{"formula": "Hf0.5Zr0.5O2:Gd (6.25 cat%) in the monoclinic P21/c phase with compensating V_O on 1.56% of sites", "case": "ε_xx = ε_yy = -1% referred to the polar phase's (001) plane, this phase's own lowest-energy orientation, one SQS realization, Hf15Zr15Gd2O63", "xc": "r²SCAN+rVV10", "mean net Bader charge of Gd [e]": 2.19, "mean net Bader charge of Hf [e]": 2.71, "mean net Bader charge of Zr [e]": 2.67, "mean net Bader charge of O [e]": -1.35}